In3Ti4 (P63/m, no. 176) by r²SCAN -> maximum magnetic moment on an individual atom 1.04 μB, magnetization 0.00 T, magnitude of the spin polarization at the Fermi level 0.00 %
chromium trioxide (CrO3) (Ama2, no. 40) by HSE06+D3 -> net spin moment 0.00 μB/atom
CaY2Se3 (P-3m1) by phonons alone in r2SCAN, at 300 K -> electronic mean free path ℓ at T = 300 K from r²SCAN, with any spin–orbit coupling correction included 4.4 nm, resistivity due to phonon scattering at 300 K, calculated with the r2SCAN functional and any correction for spin-orbit interaction 71.89 micro-ohm cm
SrGeO3 (P21/c) by r²SCAN -> density 4.66 g/cm^3, decomposition energy (negative if stable) 22 meV/atom, cohesive energy per atom 5.34 eV atom⁻¹; vs experiment: SrGeO3 (triclinic, P-1): density 4.47 g/cm³ (direct density measurement)
ordered Hf0.75Zr0.25N (P-6m2, no. 187) by isotropic Eliashberg theory in r2SCAN -> isotropic Eliashberg Tc (r2SCAN) 0.0 K
GaZnPS (R3m, no. 160) by r²SCAN -> calculated Kane energy at the minimum direct band gap 2.81 eV
Al2SeS2 (I41md) by r²SCAN -> shear modulus 23 GPa, Young modulus 55 GPa
CoFe4Ge (P4/mmm, no. 123), (001) slab by PBEsol -> vacuum work function 4.68 eV